{"formula": "V vacancy in C40-VSi₂(101̄2) (Si termination)", "case": "non-reconstructed surface, lowest-γ termination", "xc": "DFT-PBEsol", "remark": "the same calculation in r2SCAN missed its lab check on pure metals' adatoms; its lowest form is Si vacancy plus Si on V's site; a lower path may exist; uses lower magnetic states in which it wasn't relaxed; this ideal face wouldn't be stable in equilibrium", "E_TS − E(unreconstructed defect) for migration across [010] [eV]": 3.41}